reaction Mo((CH3)3CN)2Cl2* + SiH3* → Mo((CH3)3CN)2Cl* + SiH3Cl* on Mo(110) | r²SCAN+rVV10//rev-vdW-DF2 (remark: the same calculation in rev-vdW-DF2 missed its lab check; only an estimate, as no saddle converged; the top lies below the separated reactants or products) | activation barrier from the separately adsorbed reactants: 0.74 eV
the reaction Ru(CH3)Cp(CO)2* + H* → Ru(CH3)(CO)2* + CpH* on Ru(0001) | r²SCAN+rVV10//rev-vdW-DF2 (remark: the same calculation in rev-vdW-DF2 missed its lab check; only an estimate, as no saddle converged) | activation barrier from the separately adsorbed reactants: 1.05 eV